First-principles data

* clean amorphous HfO2 surface, etch step *HfBr3 + HBr(g) → *HfBr3-Br + H (on 1 O), where Br is shared with Hf and Hf (HBr splitting its H-Br bond; once the site has reacted with 3 HBr), 1.19 nm² cell: r²SCAN+rVV10 (remark: one patch of a glass that a learned potential made; the saddle covers only a later part of the step; the saddle may be that of another motion) Hf-Br distance at the transition state (a bond that the reaction forms) 3.99 Å, Br-H distance at the transition state (a bond that the reaction breaks) 2.78 Å, lower bound on the transition state's imaginary frequency 26 cm-1
* In-Ga-Zn oxide (amorphous, 2:1:2 metal atomic ratio), O atom (neighbours Ga at 1.82 Å (which has 4 O), Zn at 2.00 Å (4 O), In at 2.16 Å (5 O), In at 2.40 Å (6 O)), defect-free, quenched sample 7: HSE06 ΔSCF on r²SCAN geometries (remark: not checked against measurements; a learned potential made the glass) core-level O 1s binding-energy shift (relative to its element's mean in the defect-free film) 0.40 eV
* InGaZnO4 (amorphous), O atom (bonded to 2 In and 1 Zn; 3.84 Å from the defect) at an O vacancy holding one H (charge -1; as H on metal; the missing O was bonded to 2 In and 1 Zn; nearest metals In at 1.8 Å, In at 1.9 Å, Zn at 2.2 Å, Ga at 2.8 Å and Ga at 3.0 Å): LAK on r²SCAN geometries (remark: such values missed their lab check; a learned potential made the glass; the structure isn't a minimum in HSE06; it may ionize in a larger cell; metals trap two of the electrons, and in HSE06 such forms are almost never as stable as charge +1) quadrupole coupling C_Q of ¹⁷O 4.41 MHz
* homogeneous gas reaction IrH(CO)4 + O → Ir(CO)4 + OH (abstraction by O): ωB97X-D3(BJ) Hirshfeld charge on the Ir in the first product -0.04 e, O-H distance (new bond in the second product) 0.98 Å, O-H Mayer bond order (new bond in the second product) 0.99, Hirshfeld charge on the O in the second product -0.17 e